Computed values

scheelite-type IKO$_4$(001) surface, 6.5 Å film; DFT-PBE; mean distance to the closest neighbouring atom: 1.976 Å; extent of the slab's atomic coordinates along the surface normal: 5.240 Å; minimum interatomic distance: 1.794 Å
Pb$_4$S$_3$Se [Pm$\bar{3}$m], Te$_{Se}$, 1 in 4; DFT-PBEsol; calculated E$_{gap}$ (HOMO-LUMO): 0.073 eV
C$_3$Nb$_2$Ta [P2/m], neutral H$_{i}$, 24-atom cell, from the pure elements; DFT-PBE (remark: doubtful: it includes the strain energy of another functional's geometry); energy of formation: 1.79 eV
In2NAs [R3m], (11-20) surface, 7.7 Å film; DFT-PBEsol; E$_{surf}$: 0.38 J m-2
MgCo3O4 [C2/m], (100) surface, 14.3 Å film; DFT-PBEsol (remark: not the ground state; doubtful); magnetic moment per atom: 1.12 μ_B/atom
CNTa$_4$ [P$\bar{3}$m1]; optB88-vdW; density of states within about 0.4 eV of the Fermi energy: 0.360 states/eV per atom
SSe$_3$ [Im$\bar{3}$m]; AM05; density of states within about 0.4 eV of the Fermi energy: 0.493 states/eV per atom; shear modulus (VRH average): 13.18 GPa; polycrystalline Young's modulus (Hill): 37.54 GPa; ν$_{VRH}$: 0.424
SnSSe [P3m1], sheet, 3 layers; PBE0@PBE (remark: doubtful); ionization potential (IP): 6.75 eV